First-principles data

* tetragonal ordered Mg0.5Cd0.25Zn0.25O [No. 123], +1% biaxial strain in the (110) plane: DFT-PBEsol strain-induced change in total energy 1.809 meV/atom, mean in-plane stress (negative in compression) 2.915 GPa
* rhombohedral zinc silicon nitride [No. 160], -1% biaxial strain in the (0001) plane: DFT-PBE strain-induced change in total energy 2.733 meV/atom, mean in-plane stress (negative in compression) -3.969 GPa
* α-quartz silicon(IV) oxide, -0.5% biaxial strain in the (0001) plane: non-SCC DFTB (tight binding) strain-induced change in total energy 0.147 meV/atom, mean in-plane stress (negative in compression) -0.389 GPa
* tetragonal SrCu2O2 [No. 141], +3% biaxial strain in the (001) plane, other dimensions held: rigid-ion Morse (force field) (remark: doubtful: it relaxed to a cell whose proportions differ from the given one's by over 8%) strain-induced change in total energy 8.233 meV/atom, mean in-plane stress (negative in compression) 2.962 GPa